Simulation summary

According to PBEsol, TiTaAl4 (Imma, no. 74) has a distance from Ta to its farthest first-shell neighbor of 3.089 angstrom.
According to PBEsol, ScPb2TaO6 (Amm2, no. 38) (+0.5% [001] uniaxial strain) has a distance from Ta to its farthest first-shell neighbor of 1.958 angstrom and a mean lateral strain ε_lat of -0.104 %.
At the PBEsol level, Ta3NbO10 (Pm, no. 6) ((001) biaxial strain, ε = -1%) shows a distance from Ta to its farthest first-shell neighbor of 2.220 angstrom and a relative change in the (001) interplanar spacing of 0.778 %.
According to PBE, NaLiTaNbO6 (C2) (-1% uniaxial strain along [001]) has a distance from Ta to its farthest first-shell neighbor of 2.053 angstrom and a mean lateral strain ε_lat of 0.075 %.
According to PBEsol, TiTaNbN3 (Pmm2) has a distance from Ta to its farthest first-shell neighbor of 2.196 angstrom.
At the r2SCAN level, Ta2Nb4AsP5 (Imm2) (+1% uniaxial strain along [001]) shows a distance from Ta to its farthest first-shell neighbor of 2.593 angstrom and a mean lateral strain ε_lat of -0.249 %.
According to LDA, Ta3VO10 (Pm, no. 6) (pressurized to 9 GPa) has a distance from Ta to its farthest first-shell neighbor of 2.222 angstrom and a volume strain εV of -7.736 %.
According to PBE, Ta2NbSi6 (C222, no. 21) (pressurized to 2.5 GPa) has a distance from Ta to its farthest first-shell neighbor of 2.826 angstrom and a volume strain εV of -1.337 %.
According to LDA, Hf2WTaO8 (Cmmm, no. 65) has a distance from Ta to its farthest first-shell neighbor of 2.041 angstrom.
At the LDA level, TaTi3Si4 (Pmmm, no. 47) ((100) biaxial strain, ε = +1.2%) shows a distance from Ta to its farthest first-shell neighbor of 2.887 angstrom and a relative change in the (100) interplanar spacing of -1.133 %.
At the r2SCAN level, TiTaSiGe (Pmmm, no. 47) ((001) biaxial strain, ε = -1%) shows a distance from Ta to its farthest first-shell neighbor of 2.960 angstrom and a relative change in the (001) interplanar spacing of 0.955 %.
According to PBE, TaTi3Si2Ge2 (Pmmm, no. 47) has a distance from Ta to its farthest first-shell neighbor of 2.963 angstrom.